Computed values

| Compound | Symmetry | Case | Method | Calculated band gap [eV] |
|---|---|---|---|---|
| InAlSb₂ | R3m | uniaxial strain ∥ [0001]: -2% | PBE0@PBE | 1.43 |